First-principles data

clean In2O3(111), bixbyite (D5_3) structure, reaction InCl3(PMe3)* + 3 H* (on O) → In vacancy holding 3 H + InCl3(PMe3)(g) at a top In atom (originally bonded to 5 O), simulation cell with a 1.78 nm² cross-section parallel to the surface / rev-vdW-DF2//r²SCAN+rVV10 (remark: not checked against measurements; a state may be metastable; the last uptake includes an O atom's return to its site) / etch product desorption energy 2.16 eV
reaction CO* → C* + O* on N-terminated ε-TaN(10-11) / r²SCAN+rVV10//rev-vdW-DF2 (remark: the same calculation in rev-vdW-DF2 missed its lab check) / transition-state energy relative to the adsorbed reactant 0.67 eV / TS energy vs. gas-phase reactant -1.48 eV
amorphous In-Ga-Zn oxide (In:Ga:Zn = 1:3:2), Ga atom (bonded to 4 O at 1.85 to 1.87 Å), defect-free, quenched sample 1 / r²SCAN with semicore states (remark: such values missed their lab check; a learned potential made the glass) / C_Q(⁷¹Ga) 24.3 MHz
SiH2Br2 adsorbed on Si-terminated TaSi2(10-12) / RPBE//rev-vdW-DF2 (remark: the same calculation in rev-vdW-DF2 missed its lab check; some starts fell apart, so it may be short-lived) / adsorption energy (negative values indicate binding) -0.02 eV / formation energy taking HBr(g), SiH4(g) and H2(g) as reference states -1.40 eV
amorphous oxide of In and Ga in the atomic ratio 1:1, O atom (neighbours Ga at 1.93 Å (which has 5 O), In at 2.02 Å (5 O), In at 2.13 Å (6 O)), quenched structure 3, no defects, broadening of 1 eV, energy axis shifted so the ZnO peak matches experiment / r²SCAN with half a core hole (remark: not checked against measurements; a learned potential made the glass) / O K-edge σ_abs at peak 1 of 4 0.98 Mb / O K-edge absorption cross section at the 2nd of 4 peaks 0.90 Mb / photoabsorption cross-section σ at the 3rd of 4 O K-edge peaks 0.77 Mb / maximum cross-section of the 4th of 4 peaks in the O K-edge absorption spectrum 0.55 Mb
NiAs-type niobium monosulfide in P63/mmc, r2SCAN-optimized geometry / r²SCAN + Boltzmann transport with a constant mean free path (remark: this method missed its lab check; the lattice has imaginary phonons at 295 K in one or more functionals) / ordinary Hall coefficient for B ∥ a and ω_cτ ≪ 1 at 295 K (R_H < 0 for electrons) -1.95 ×10⁻¹⁰ m³/C / low-field ordinary Hall coefficient R_H at 295 K for B ∥ c -0.239 ×10⁻¹⁰ m³/C / directional mean of the ordinary Hall coefficient for ω_cτ ≪ 1 at 295 K (R_H < 0 for electrons) -1.38 ×10⁻¹⁰ m³/C
surface reaction H2O(ad) → OH(ad) + H(ad) on ethylbenzene-modified Ru(0001) (1.3 molecules nm⁻²), 1.59 nm² cell, PhEt: ethylbenzene / harmonic transition-state theory on rev-vdW-DF2 (remark: this method missed its lab check on clean surfaces' barriers) / log10 of the rate constant of the forward reaction in s⁻¹ at 200 °C 8.3 / log10 of the rate constant of the forward reaction in s⁻¹ at 300 °C 9.1 / log10 of the rate constant of the forward reaction in s⁻¹ at 400 °C 9.6 / 300 °C reverse rate constant per site at unit coverages, log10(k/s⁻¹) 4.6
planar-constrained hexagonal h-AlN with 4.17% of the cations replaced by Mg and 4.17% by Zr, no applied stress, one SQS realization with cell contents Al44Mg2Zr2N48 / r²SCAN+rVV10 (remark: not checked against measurements) / lattice constant a 3.321 Å / c 4.178 Å
Mo5Si3 (pentamolybdenum trisilicide) in I4/mcm, molybdenum self-interstitial, non-split, open-site interstitial, lowest E_f of those found / r²SCAN + dilute-defect thermodynamics with r²SCAN vibrations (remark: not checked against measurements) / log10 of the equilibrium defect concentration per lattice site at 400 °C in the stoichiometric crystal -42.4 / lg c_d at thermal equilibrium, 400 °C, +0.2 at.% Mo off stoichiometry, c_d per lattice site -40.1 / lg c_d at thermal equilibrium, 400 °C, +0.2 at.% Si off stoichiometry, c_d per lattice site -45.1
RuAl (ruthenium aluminide) in Pm-3m, sheared along [1-10] on (110), cell otherwise free to relax / r2SCAN / frequency of the softest non-translational phonon mode in a small supercell under 23.5% shear strain (negative values denote imaginary modes) 1.62 THz
CaPt2 in P63/mmc, r2SCAN-optimized geometry / r²SCAN + Boltzmann transport with a constant relaxation time (remark: this method missed its lab check on Hall coefficients for a constant mean free path; a component's sign depends on the scattering that is assumed) / ordinary Hall coefficient for B ∥ a and ω_cτ ≪ 1 at 295 K (R_H < 0 for electrons) -7.75 ×10⁻¹⁰ m³/C / low-field ordinary Hall coefficient R_H at 295 K for B ∥ c 3.82 ×10⁻¹⁰ m³/C / directional mean of the ordinary Hall coefficient for ω_cτ ≪ 1 at 295 K (R_H < 0 for electrons) -3.90 ×10⁻¹⁰ m³/C
beta-silicon nitride, antisite nitrogen on the silicon sublattice, charge +2, Cs symmetry, atom: the defect's N, with 3 N as neighbours / r2SCAN / maximum eigenvalue of the atom's 3×3 on-site Hessian block (all other atoms frozen) 53.1 eV/Å² / on-site IFC (intermediate axis, other atoms fixed) 47.5 eV/Å² / on-site IFC (softest axis, other atoms fixed) 13.8 eV/Å²
a-InGaZnO (In:Ga:Zn = 3:1:2), O atom (of a hydroxyl; neighbours In at 2.17 Å (which has 5 O), In at 2.29 Å (5 O), In at 2.38 Å (5 O); H at 0.972 Å; 0.97 Å from the defect) at an O vacancy holding two H (charge +2; as one H on metal and a hydroxyl; the missing O was bonded to 4 In; nearest metals In at 2.0 Å, In at 2.2 Å, In at 2.3 Å, In at 2.5 Å and Ga at 3.5 Å) / LAK ΔSCF on r²SCAN geometries (remark: a learned potential made the glass; includes a lasting rearrangement of the glass; without the cell's charged background, about 0.2 eV higher per unit of positive charge) / O 1s chemical shift in binding energy, referenced to the average of all O sites in the defect-free film 2.25 eV
CH2C(CH)CH on CsCl-type RuSi(110) terminated by both Ru and Si / r²SCAN+rVV10//rev-vdW-DF2 (remark: the same calculation in rev-vdW-DF2 missed its lab check) / ΔE_f [CH4(g)/H2(g) reference] 5.45 eV
amorphous Al2O3 surface with an OH density of 7.2 nm⁻², reaction [C2H5O]* + Ru(tmm)(CO)3 → [C2H5O]Ru(tmm)(CO)2* + CO (Ru(tmm)(CO)3 = tricarbonyl(trimethylenemethane)ruthenium) at a full inhibitor layer of ethanol (bound by EtOH + OH* → C2H5O* + H2O; 5.4 per nm²), at a gas pressure of 10 Pa, in a 1.11 nm² simulation cell / transition-state theory on ωB97M-V//r²SCAN+rVV10 (remark: not checked against measurements; one patch of a glass that a learned potential made; the slab has a lower form; with estimated vibrations) / base-10 logarithm of the per-site net rate in s⁻¹ at 150 °C, assuming no competing reactions -17.2 / base-10 logarithm of the per-site net rate in s⁻¹ at 250 °C, assuming no competing reactions -14.2 / base-10 logarithm of the per-site net rate in s⁻¹ at 350 °C, assuming no competing reactions -12.2
gas-phase dissociative ionization e⁻ + Ir(C4H6) → Ir⁺ + 1,3-C4H6 + 2 e⁻, ligand: butadiene / r²SCAN-D4//ωB97X-D3(BJ) (remark: not checked against measurements; includes a large, rough spin-orbit shift; a ground state's spin is unsure) / 0 K thermochemical threshold energy 11.36 eV
a shorted capacitor of polar (Pca21) Hf0.5Zr0.5O2 (001) between Si-ended CoSi2(001) electrodes, 16 cation planes thick, ordered alloy, fluorite-type CoSi2 strained to fit the film, abrupt single-domain model, polarization counted from cubic fluorite, at the interface that the polarization points toward / r²SCAN+rVV10 (remark: not checked against measurements; the electrode is strained by up to 5.1%) / Zr(film)–Si(electrode) contacts per unit interface area 15.1 per nm² / minimum distance between Zr in the film and Si in the electrode 2.82 Å / average Zr–Si contact length (Zr in the film, Si in the electrode) 2.93 Å
polar o-phase of Hf0.5Zr0.5O2 (Pca2₁), Hf16Zr16O64 SQS (one configuration), (101) film, in-plane strain -3% biaxial, single domain, long axis labelled 1, polarization axis labelled 3 with its sense taken from the fluorite parent / r²SCAN+rVV10 (remark: not checked against measurements) / piezoelectric modulus e33 -2.06 C/m2 / piezoelectric modulus e31 -1.49 C/m2 / piezoelectric modulus e32 -2.31 C/m2 / piezoelectric modulus e15 -0.25 C/m2 / piezoelectric modulus e24 0.66 C/m2
pyridine adsorbed on hydroxylated anatase TiO2(001), with 4.7 terminal OH per nm², coverage 0.78 × 10¹⁴ cm⁻², molecular state / r²SCAN+rVV10 (remark: the real surface's reconstruction is left out) / q_ads (Bader, net) 0.11 e / vacuum energy level shift on adsorption -0.87 eV
NbF5 + HCl → NbClF4 + HF (gas-phase protonolysis) / transition-state theory with Eckart tunneling on r²SCAN-D4//ωB97X-D3(BJ) (remark: the same calculation in ωB97M-V missed its lab check on rates) / log10 rate constant (cm3 molecule-1 s-1, 100 °C, high-P limit) -15.6 / log10 rate constant (cm3 molecule-1 s-1, 200 °C, high-P limit) -15.0 / log10 rate constant (cm3 molecule-1 s-1, 300 °C, high-P limit) -14.6 / log10 rate constant (cm3 molecule-1 s-1, 400 °C, high-P limit) -14.3
wet-chemical oxidation of the germanium–silicon bond in Ge(GeH3)2(OH)–SiH3 (SiGe cluster model) by aqueous peracetic acid, 3 more waters included explicitly, 1 mol dm⁻³ etchant, oxidation proceeds stepwise / PBE0-D3(BJ)/SMD//B3LYP-D4 (remark: this method missed its lab check; the vibrations don't confirm a saddle; ωB97M-V's barriers for Ge and SiGe are far above those from measured etch rates) / free energy of activation ΔG_act (25 °C, max. rise from reactants or any prior minimum) 71.4 kJ/mol / log₁₀(k_TST/s⁻¹) per bond (25 °C, [etchant] = 1 M) 0.3
rhombohedral aluminium fluoride, chlorine interstitial defect / G0W0@r²SCAN + r²SCAN relaxation energies (remark: a lower state may be missing; the host's gap may be too narrow; the guest may have taken a host atom's site; not converged with the cell's size; not checked against measurements) / (0/−1) CTL above the VBM 6.94 eV
threefold-coordinated C atom on a top-layer Si site (three C neighbors, one dangling bond) near the polar 4H-SiC/SiO2 interface in model 4, 0.9 Å into the 4H-SiC from interface 1, the Si face, (0001), of 4H-SiC against SiO2, total charge 0, reaction: C• + H2O → C-OH + H / r²SCAN + transition-state theory with a kT/h prefactor (remark: one path at one site in one model; not checked against measurements) / log10 of the forward rate constant (s⁻¹) from the ZPE-corrected barrier at 125 °C -12.6 / log10 of the forward rate constant (s⁻¹) from the ZPE-corrected barrier at 400 °C -1.9 / log10(k_rev/s⁻¹) with zero-point energy correction at 125 °C 3.8 / log10(k_rev/s⁻¹) with zero-point energy correction at 400 °C 7.8
fluorinated beta-Ga2O3(010), 11.6 F/nm², ligand transfer F* + Al(C2H5)3 → C2H5* + AlF(C2H5)2, which hands C2H5 to a top Ga atom (originally bonded to 3 F and 2 O), simulation cell with a 1.37 nm² cross-section parallel to the surface / RPBE//r²SCAN+rVV10 (remark: r2SCAN+rVV10 missed its lab check on barriers; a ligand has nearly transferred in the adsorbed state; the saddle may be that of another motion; the surface is metastable, as it has a lower form) / ΔE‡ relative to the adsorbed state 0.15 eV